1. amorphous indium gallium oxide (In:Ga = 1:5 in atomic ratio) with interstitial hydrogen, 180-atom supercell, sample 1: HSE06 (relaxed in HSE06) (remark: a learned potential made the glass; not checked against measurements; the RPA puts such levels lower in energy) (+1/-1) transition level below the conduction band minimum (most stable site for each charge state, hydride only for charge -1) -0.47 eV, +1/-1 transition level depth below the conduction band edge, from the global-minimum site of each charge state -0.38 eV
2. O vacancy in amorphous In–Ga–Zn–O with a cation ratio In:Ga:Zn of 2:3:1, 174-atom supercell, sample 7: HSE06 (relaxed in HSE06) (remark: a learned potential made the glass; not checked against measurements; the RPA puts such levels lower in energy) +2/0 transition level depth below the conduction band edge, from the global-minimum site of each charge state -0.21 eV
3. substitutional N on the O site in amorphous Ga-Zn-O (Ga:Zn = 1:1), at an O position whose bonds measured 1.92 and 1.96 Å to Ga and 2.00 and 2.21 Å to Zn before the defect was created: DFT-r2SCAN (remark: a learned potential made the glass; not checked against measurements, and a related check on crystals missed; the RPA puts such levels lower in energy; one site in one model) Ec − ε(+/−) 1.56 eV
4. self-trapped holes (a peroxide at charge +2) in amorphous In-Ga-Zn oxide (In:Ga:Zn = 3:1:1), on atoms within a few Å of an O site at the top of the valence band, originally bonded to Zn at 1.88 Å, Zn at 1.97 Å, In at 2.09 Å: DD-PBE0 (remark: a learned potential made the glass; not checked against measurements, and a related check on crystals missed; one site in one model) Ec − ε(2+/0) 1.95 eV, ε(2+/0) − Ev 1.13 eV